{"compound": "substitutional fluorine impurity (F_O) in amorphous InGaZnO4 prepared by melt quenching at 3 K/ps", "system": "nearest neighbors of the original O atom: Ga (1.88 Å), Zn (2.02 Å), Zn (2.10 Å), In (2.29 Å), E_F = E_C, vs. ½F2 and ½O2", "method": "HISS", "remark": "a learned potential made the glass; not checked against measurements; one site in one model", "formation energy (charge +1) [eV]": -0.56}